Simulation summary

At the r2SCAN meta-GGA level, RbPb2F5 (space group Immm) shows a m*h,∥c of 3.1 m₀, a hole eff. mass (a direction) of 4.2 m₀ and a hole effective mass along [010] of 14 m₀.
At the r2SCAN meta-GGA level, tetragonal AlGaP2 (space group P-4m2, no. 115) shows an average Bader volume of Ga of 14.8 Å³, an average Bader volume of Al of 6.3 Å³ and an average Bader volume of P of 30.3 Å³.
At the r2SCAN+U level, K3Ni(CO3)(PO4) (space group Pmmn) shows a dNN(C–O) of 1.27 Å, a dNN(P–O) of 1.54 Å, a dNN(Ni–O) of 2.03 Å and a dNN(K–O) of 2.69 Å.
At the r2SCAN meta-GGA level, La2Rh3Al9 (space group C2/c) shows an average volume per atom of 17.5 Å^3/atom.